{"formula": "gas-phase reaction CoI(CO)4 → CoI(CO)3 + CO", "xc": "ωB97M-V//PBE0-D3(BJ)", "remark": "this method missed its lab check; unsure, as CCSD(T) disagrees; a ground state's spin is unsure", "bond dissociation energy at 298 K (as an enthalpy) [kJ/mol]": 15.6, "free energy change ΔG for the reaction at 298 K, 1 bar [kJ/mol]": -38, "free energy change ΔG for the reaction at 500 K, 1 bar [kJ/mol]": -75, "free energy change ΔG for the reaction at 700 K, 1 bar [kJ/mol]": -111}
{"formula": "titanium trialuminide (TiAl3)", "sg": "I4/mmm", "case": "chlorine interstitial migration", "xc": "RPBE on rescaled r2SCAN geometries", "remark": "not checked against measurements", "Em (3D diffusion, without ZPE) [eV]": 0.52, "3D diffusion barrier with r2SCAN zero-point correction [eV]": 0.50}
{"formula": "RhBr⁻ formation by electron attachment to gas-phase RhBr2 with loss of a neutral bromine atom", "xc": "B2GP-PLYP-D3(BJ)//ωB97X-D3(BJ)", "remark": "not checked against measurements", "0 K thermochemical limit for the reaction [eV]": 0.75}
{"formula": "nickel monosilicide (NiSi)", "sg": "Pnma", "case": "nickel-site magnesium (MgNi)", "xc": "RPBE on r2SCAN geometries", "remark": "not checked against measurements", "solution energy of Mg relative to bulk Mg and bulk Ni [eV]": 2.59}
{"formula": "the reaction Mo(OH)F4* + H* → MoF4* + H2O* on Mo(110)", "xc": "rev-vdW-DF2", "remark": "a lower path, on which other bonds change too, may exist", "dTS(Mo-O), breaking bond [Å]": 2.31, "d(O–H) at the transition state for the incipient bond [Å]": 1.25, "ν‡ (magnitude of the imaginary frequency, fixed slab) [cm^-1]": 1306, "net Bader charge of the adsorbate at the transition state [e]": -1.41, "zero-point energy correction to the forward activation energy [eV]": -0.07}
{"formula": "RuO4 adsorbed on TiN(111), with a full layer of NH in the places of the next N", "case": "coverage 1.08 per nm², intact", "xc": "r2SCAN+rVV10", "remark": "an idealized termination; a bond of the surface opens", "net Bader charge of the adsorbate [e]": -1.42, "Δφ upon adsorption [eV]": 2.39}
{"formula": "polar orthorhombic (Pca21) HfO2 with In on 3.12% of the cation sites and Ta on 3.12% of the cation sites", "case": "stress-free, one quasi-random Hf30InTaO64 cell, uniform polarization reversal with oxygen crossing the cation planes, through Pbcm", "xc": "r2SCAN+rVV10", "mean distance moved by the anions relative to the cations [Å]": 0.690, "path-averaged effective charge of an anion [e]": -2.04}
{"formula": "the aqueous cleavage of the Si-N bond of Si(NH2)3-NHSi(OH)3 (a cluster model of silicon nitride) by water", "case": "3 further explicit waters, in pure water, associative path", "xc": "PBE0-D3(BJ)/SMD//B3LYP-D4", "remark": "this method missed its lab check; in ωB97M-V/SMD it lies below a neighboring minimum, so is no barrier from that side", "relative Gibbs energy of the third transition state (hydrogen transfer, 25 °C, separated reactants = 0) [kJ/mol]": 4.8, "G(TS4) − G(separated reactants) for H transfer at 25 °C [kJ/mol]": 4.4}